## 4H-SiC, defect pair of chlorine on the carbon site and phosphorus on the carbon site, 4H polytype, charge -1, C1 symmetry, local vibrational mode: the highest of 2, in a phonon gap
PBEsol at r2SCAN's lattice results
remark: its lab check passed, but had no case like this
harmonic wavenumber ν̃: 643 cm^-1

## alpha-quartz SiO2 (P3221, trigonal), defect pair of carbon on the silicon site and gallium on the silicon site, charge 0, C1 symmetry, local vibrational mode: the highest of 2, mainly a stretch of O-C
HSE06 at r2SCAN's lattice results
remark: its lab check passed, but had no case like this
harmonic wavenumber ν̃: 1688 cm^-1

## (110) face of silicon with one hydrogen atom chemisorbed on each outermost atom, band of the symmetric Si-C stretch of CH3 bonded to Si (one mode per cell) at the reacting site after the step Si-H* + SiMe3(NMe2) → Si-SiMe3* + HNMe2, simulation cell of 1.3 nm²
rev-vdW-DF2 results
remark: the product may have lower forms
band position (harmonic approximation): 611 cm^-1

## hydroxylated m-HfO2(-111) with 2.3 terminal and 2.3 bridging OH groups per nm², band of the S-C stretch of CH2 bonded to C and S (mixed with the rock of CH3 bonded to C; skeletal bend at Hf bonded to six O and S; one mode per cell) at the reacting site after the step OH* + EtSH → SEt* + H2O, simulation cell of 1.3 nm²
r2SCAN+rVV10 results
remark: such values missed their lab check in r2SCAN+rVV10; the product may have lower forms
band position (harmonic approximation): 664 cm^-1
harmonic band position after H → D exchange: 616 cm^-1

## Ge(100)-(2×1), with one H on each dimer atom, band of the Ge-H stretch of GeH bonded to three Ge (one mode per cell) at the reacting site after the step Ge-H* + HfCl4 → Ge-HfCl3* + HCl, 1.3 nm² cell
rev-vdW-DF2 results
remark: the product may have lower forms
band position (harmonic approximation): 1952 cm^-1

## wurtzite AlN, oxygen interstitial defect, charge 0, Cs symmetry, local vibrational mode: the only one
RPBE at r2SCAN's lattice results
harmonic wavenumber ν̃: 1016 cm^-1

## β-Si3N4 (P63/m), Mg on Si's site, charge 0, Cs symmetry, local vibrational mode: the 6th highest of 6, mostly of atoms other than the defect's Mg, in a phonon gap
r2SCAN results
remark: its lab check passed, but had no case like this; a nearby empty level may soften the modes too much; may lie within the host's longitudinal optical band
harmonic wavenumber ν̃: 768 cm^-1
ω_harm (²⁶Mg substituted for ²⁴Mg at the defect Mg): 766 cm^-1

## hydroxylated α-Al2O3(0001), with 15.3 bridging OH per nm², band of the bend of OH bonded to two Al (the 4th highest in wavenumber of 4 such; one mode per cell) at the reacting site after the step O-H* + MoOCl4 → O-MoOCl3* + HCl, 1.4 nm² cell
rev-vdW-DF2 results
remark: such values missed their lab check in r2SCAN+rVV10; the product may have lower forms; less sure, as it couples to atoms that were held
band position (harmonic approximation): 753 cm^-1

## ZrHfO4 (Pc, monoclinic), defect pair of silicon on the hafnium site and a hydrogen interstitial defect, polar orthorhombic phase, Hf and Zr in alternate (001) planes, charge +1, C1 symmetry, local vibrational mode: the 2nd highest of 2, a bend or wag of H across its bond to O
r2SCAN results
remark: the structure may be metastable in r2SCAN
harmonic wavenumber ν̃: 1180 cm^-1
harmonic vibrational frequency of the deuterated defect (H → D): 871 cm^-1
ω_harm (¹⁶O→¹⁸O, one O at 0.98 Å from defect H): 1176 cm^-1

## cubic Y2O3 (Ia-3, cubic), defect pair of aluminum on the yttrium site and silicon on the yttrium site, charge -1, C1 symmetry, local vibrational mode: the 2nd highest of 5 found about its light atoms
HSE06 at r2SCAN's lattice results
remark: its lab check passed, but had no case like this; the structure may be metastable in r2SCAN
harmonic wavenumber ν̃: 680 cm^-1

## zincite (ZnO), defect pair of aluminum on the zinc site and nitrogen on the oxygen site, charge 0, Cs symmetry, local vibrational mode: the 2nd highest of 9
r2SCAN results
remark: its lab check passed, but had no case like this
harmonic wavenumber ν̃: 658 cm^-1

## gaseous AsI2, name: arsenic diiodide
ωB97X-D3(BJ) results
ω_harm (mode 1 of 3, numbered by increasing wavenumber): 82 cm^-1
ω_harm (mode 2 of 3, numbered by increasing wavenumber): 268 cm^-1
ω_harm (mode 3 of 3, numbered by increasing wavenumber): 270 cm^-1

## amorphous InGaZnO4 with 6.9 OH per nm², band of the bend of OH bonded to Ga (the higher in wavenumber of 2 such; one mode per cell), 1.2 nm² cell
r2SCAN+rVV10 results
remark: such values missed their lab check in r2SCAN+rVV10; one small patch, and a learned potential made the glass
band position (harmonic approximation): 989 cm^-1
harmonic band position after H → D exchange: 734 cm^-1